Computed values

| crystal | symmetry | case | theory | lowest optical-branch frequency at the BZ center (negative for an imaginary mode) [cm⁻¹] |
|---|---|---|---|---|
| AlBN2 | R3m, No. 160 | +1% (0001) biaxial strain | r2SCAN | 316.5 |